First-principles data

Task: estimate the PBEsol+DMFT result for a neutral chromium monovacancy (site 3 of 3) in trigonal CrHfCN (P3m1) (48 atoms per supercell).
Answer: largest local d moment surviving at long times in the paramagnet 2.627 μ_B and largest instantaneous d-electron local moment 2.981 μ_B

Task: estimate the HSE result for a (101) slab of tetragonal Zr4NiGa (P4/mcc) (6.1 Å thick).
Answer: D(E) averaged from about 0.2 eV below to about 0.2 eV above EF 0.762 states/eV per atom

Task: estimate the HSE result for titanium-site zirconium (14-fold site) in tetragonal Ti3Mo2Ni (P4/mmm) (16.7% Zr substitution).
Answer: D(E) averaged from about 0.4 eV below to about 0.4 eV above EF 0.827 states/eV per atom

Q: What does HSE give for a (110) slab of tetragonal Mg5Hf3 (P4/mmm) (4.4 Å thick)?
A: The theoretical E_gap is 0.0 eV.

Q: What does r²SCAN give for a neutral cadmium-on-tellurium antisite (next to 4 Hg) in tetragonal ordered Cd0.2Hg0.8Te (I-4) (30 atoms per supercell)?
A: The mean radial displacement of the defect's first coordination shell (positive outward) is -0.017 Å and the maximum host-atom displacement is 0.083 Å.

Q: What does LDA give for selenium-site bismuth (site 4 of 4) in trigonal ordered In0.375Ga0.625Se0.5S0.5 (P3m1) (1 of 12 replaced) (remark: doubtful: it includes the strain energy of another functional's geometry)?
A: The ΔE_sub is 2.2 eV.

Task: estimate the r²SCAN+D3(BJ)-ATM result for a (110) slab of orthorhombic Sc3GaO (Cmcm) (9.5 Å thick).
Answer: workfunction 3.1 eV

Task: estimate the HISS result for a (100) slab of tetragonal AuIn8 (I4/mmm) (9.8 Å thick) (remark: doubtful).
Answer: workfunction 3.9 eV